Computed values

crystal, case, functional, remark, lower bound on log10 of the TiN(100):Si3N4 uptake-rate ratio at 150 °C, lower bound on log10 of the TiN(100):Si3N4 uptake-rate ratio at 250 °C, upper limit of lg(R_TiN(100)/R_Si3N4) at T = 150 °C, upper limit of lg(R_TiN(100)/R_Si3N4) at T = 250 °C
pristine TiN(100) compared to amorphous Si3N4 bearing NH2 (4.3 nm⁻²) and NH (4.3 nm⁻²), "initial uptake of bis(ethylcyclopentadienyl)ruthenium after the inhibitor N,N-dimethylaniline (100 Pa; a layer with a one-molecule gap in each cell wherever it stays), p_precursor = 10 Pa", transition-state theory on r2SCAN+rVV10 (no better than guessing on published processes), "this method missed its lab check on sticking probabilities; first steps on ideal surfaces, not a film's selectivity; one patch of a glass that a learned potential made; the limits are for a further step that takes 1 s or no time; the slab has a lower form; this approach missed its lab check on selectivity", 16.6, 13.5, 21.8, 17.7